Compound & Space group & Case & Method & Remark & Density of electronic states g(E) within roughly 0.4 eV on either side of the Fermi level [states/eV per atom] \\
\hline
Au3Zn13 & Amm2 & neutral Au-on-Zn antisite (site 4 of 7), 32-atom cell & DFT (PBEsol) & doubtful & 0.261 \\
BiSbAs$_2$ & Pm & - & mBEEF & - & 0.142 \\
fluorite-type PtSn$_2$ & - & lead on the tin site, 1/16 substitution & rev-vdW-DF2 & - & 0.365 \\
Mg$_2$Sc$_3$Ag & P4/mmm & - & OFR2 & - & 1.007 \\